First-principles data

Compound  Space group  System  Theory  Remark  Result
RhSi  Pnma  interstitial Ta  r2SCAN  not checked against measurements; it pushes an atom of Rh off its site  solution energy of Ta relative to bulk Ta 3.84 eV
amorphous WO₃ with one added Ni atom  -  charge q = +3, E_F − E_VBM = E_g/2, mean of the per-cell minimum-energy sites  PBEsol on r2SCAN geometries  not checked against measurements; a learned potential made the glass; charge or spin leaves the guest in some cells; the glass settled further in some cells; this method may prefer other sites  E_sol (ref. bulk Ni) -0.48 eV; solution energy with a gas-phase Ni atom as reference -5.94 eV
AlMo₃  Pm3̄n  Co_Mo, element-rich limits at μ_i = μ_i(pure element) or where a vacancy formation energy reaches zero, other compounds neglected  r2SCAN  not checked against measurements  defect formation energy of dissolved Co, Mo-rich chemical potentials, bulk Co reference 1.24 eV; defect formation energy of dissolved Co, Al-rich chemical potentials, bulk Co reference 0.90 eV
TiSi  Pnma  I bound to the Si vacancy, I adjacent to 7 Ti and 3 Si, including the cost of creating the Si vacancy, relative to gas-phase I2 and pure silicon  RPBE on rescaled r2SCAN geometries  not checked against measurements  solution energy E_sol excluding zero-point energy 4.56 eV; E_sol incl. r2SCAN ZPE 4.58 eV
NbSi2  P6222  Ag on Nb's site  optB86b-vdW on r2SCAN geometries  not checked against measurements  defect formation energy of dissolved Ag, chemical potentials fixed by bulk Ag and bulk Nb 3.65 eV
Ni₂Si  Pnma  Mgᵢ  r2SCAN  not checked against measurements; the whole cell distorts, so it may depend on the cell's size; it pushes an atom of Ni off its site  solution energy of Mg relative to bulk Mg 3.87 eV
amorphous Si₂N₂O with one added Pt atom  -  charge q = -1, E_F − E_VBM = E_g/2, mean of the per-cell minimum-energy sites  DD-PBE0 on r2SCAN geometries  not checked against measurements; a learned potential made the glass  solution energy with a gas-phase Pt atom as reference -2.31 eV
TiC  Fm3̄m  In_C  RPBE on r2SCAN geometries  not checked against measurements  solution energy of In relative to bulk In and diamond 6.08 eV
single La atom inserted into an amorphous SiCN:H network with 21 at.% H  -  charge q = +1, E_F − E_VBM = E_g/2, mean of the per-cell minimum-energy sites  r2SCAN+rVV10 on r2SCAN geometries  not checked against measurements; the glass is a bond-switching model; the guest binds to a flaw of the glass in some cells; the glass settled further in some cells  E_sol (ref. bulk La) -4.22 eV; solution energy with a gas-phase La atom as reference -8.44 eV
Ta₂C  P3̄m1  Tiᵢ  PBEsol on r2SCAN geometries  not checked against measurements; a lower, disordered structure isn't counted  solution energy of Ti relative to bulk Ti 6.57 eV
ScAl  Pm-3m  Li on Al's site, rich limits set by the pure elements or spontaneous vacancies, ignoring other compounds  r2SCAN  not checked against measurements  defect formation energy of dissolved Li, Sc-rich chemical potentials, bulk Li reference -0.47 eV; defect formation energy of dissolved Li, Al-rich chemical potentials, bulk Li reference 0.52 eV
VN  P6̄m2  Ga_N, element-rich limits at μ_i = μ_i(pure element) or where a vacancy formation energy reaches zero, other compounds neglected  optB86b-vdW on r2SCAN geometries  not checked against measurements  defect formation energy of dissolved Ga, V-rich chemical potentials, bulk Ga reference 6.05 eV; defect formation energy of dissolved Ga, N-rich chemical potentials, bulk Ga reference 8.79 eV